near-interface O vacancy in polar-face SiO₂/4H-SiC interface model 3, 3.2 Å from interface 1 on the amorphous SiO₂ side, Si-face (0001) 4H-SiC/SiO₂ interface, bonded to 2 Si atoms
functional: HSE06
remark: one site in one model
net spin moment (charge state +1): 1 μB
shortest distance across the vacancy, Si-Si (charge state +1): 3.58 Å
largest Hirshfeld spin of one atom, on Si (charge state +1): 0.60 μB

O vacancy with added OH near the interface of SiO2 on Si(001) (model 2), 0.8 Å on the silicon side of interface no. 1
functional: HSE06
remark: one site in one model
net spin moment (charge state 0): 1 μB
largest Hirshfeld spin of one atom, on Si (charge state 0): 0.20 μB